| Crystal | System | Functional | Remark | Ionization rate constant K_iz for Maxwellian electrons at T_e = 2 eV [m³/s] | Ionization rate constant K_iz for Maxwellian electrons at T_e = 3 eV [m³/s] | Ionization rate constant K_iz for Maxwellian electrons at T_e = 5 eV [m³/s] | Ionization rate constant K_iz for Maxwellian electrons at T_e = 10 eV [m³/s] |
|---|---|---|---|---|---|---|---|
| gaseous CoCl(OH) | name: chloro(hydroxo)cobalt | binary-encounter-Bethe (BEB) theory on Hartree-Fock orbitals with an ωB97M-V threshold | not checked against measurements; Hartree-Fock's electronic state may differ from DFT's | 1.8e-16 | 1.5e-15 | 1e-14 | 5.3e-14 |
| gaseous GaH(OH2) | name: aquahydridogallium | binary-encounter-Bethe (BEB) theory on Hartree-Fock orbitals with an ωB97M-V threshold | not checked against measurements | 7.9e-16 | 3.9e-15 | 1.6e-14 | 6.1e-14 |
| gaseous Ta(SH) | name: (sulfanyl)tantalum | binary-encounter-Bethe (BEB) theory on Hartree-Fock orbitals with an ωB97M-V threshold | not checked against measurements; Hartree-Fock's electronic state may differ from DFT's; a ground state's spin is unsure | 1.1e-15 | 5.8e-15 | 2.6e-14 | 9.9e-14 |
| gaseous BMe3(NH3) | name: amminetrimethylboron | binary-encounter-Bethe (BEB) theory on Hartree-Fock orbitals with an ωB97M-V threshold | not checked against measurements | 3.9e-16 | 3.1e-15 | 2e-14 | 1e-13 |
| gaseous SnO2 | name: tin dioxide | binary-encounter-Bethe (BEB) theory on Hartree-Fock orbitals with an ωB97M-V threshold | not checked against measurements | 1.1e-16 | 1.1e-15 | 7.9e-15 | 4.3e-14 |
| gaseous Al2Cl6 | name: aluminium trichloride dimer | binary-encounter-Bethe (BEB) theory on Hartree-Fock orbitals with an ωB97M-V threshold | not checked against measurements | 2.3e-16 | 2.7e-15 | 2.3e-14 | 1.4e-13 |
| gaseous AlF3(py) | name: trifluoro(pyridine)aluminium | binary-encounter-Bethe (BEB) theory on Hartree-Fock orbitals with an ωB97M-V threshold | not checked against measurements | 1.2e-16 | 1.3e-15 | 1.1e-14 | 7.5e-14 |
| gaseous Al(O)Me | name: methyloxoaluminium | binary-encounter-Bethe (BEB) theory on Hartree-Fock orbitals with an ωB97M-V threshold | not checked against measurements | 2.9e-16 | 2.1e-15 | 1.2e-14 | 5.8e-14 |
| gaseous ReO(NMe2) | name: (dimethylamido)oxorhenium | binary-encounter-Bethe (BEB) theory on Hartree-Fock orbitals with an ωB97M-V threshold | not checked against measurements; Hartree-Fock's electronic state may differ from DFT's | 5.7e-16 | 3.5e-15 | 2e-14 | 9.5e-14 |
| gaseous BeI | name: beryllium monoiodide | binary-encounter-Bethe (BEB) theory on Hartree-Fock orbitals with an ωB97M-V threshold | not checked against measurements | 5.8e-16 | 3.7e-15 | 1.9e-14 | 7.6e-14 |
| gaseous SnMe3(OCH2CF3) | name: trimethyl(2,2,2-trifluoroethoxo)tin | binary-encounter-Bethe (BEB) theory on Hartree-Fock orbitals with an ωB97M-V threshold | not checked against measurements | 2.8e-16 | 2.5e-15 | 1.9e-14 | 1.1e-13 |
| gaseous CF2I2 | name: difluorodiiodomethane | binary-encounter-Bethe (BEB) theory on Hartree-Fock orbitals with an ωB97M-V threshold | not checked against measurements | 4.7e-16 | 3.6e-15 | 2.1e-14 | 9.9e-14 |
| gaseous Ph | name: phenyl radical | binary-encounter-Bethe (BEB) theory on Hartree-Fock orbitals with an ωB97M-V threshold | not checked against measurements | 4.1e-16 | 2.9e-15 | 1.7e-14 | 8.5e-14 |
| gaseous BH2(NHtBu) | name: (tert-butylamino)borane | binary-encounter-Bethe (BEB) theory on Hartree-Fock orbitals with an ωB97M-V threshold | not checked against measurements | 2.1e-16 | 2.1e-15 | 1.6e-14 | 9.3e-14 |
| gaseous GaMe2(AsH3) | name: (arsine)dimethylgallium | binary-encounter-Bethe (BEB) theory on Hartree-Fock orbitals with an ωB97M-V threshold | not checked against measurements | 1.3e-15 | 6.2e-15 | 2.8e-14 | 1.2e-13 |
| gaseous AlF3(C2H4) | name: (ethylene)trifluoroaluminium | binary-encounter-Bethe (BEB) theory on Hartree-Fock orbitals with an ωB97M-V threshold | not checked against measurements | 3.6e-17 | 5.1e-16 | 5.4e-15 | 4.1e-14 |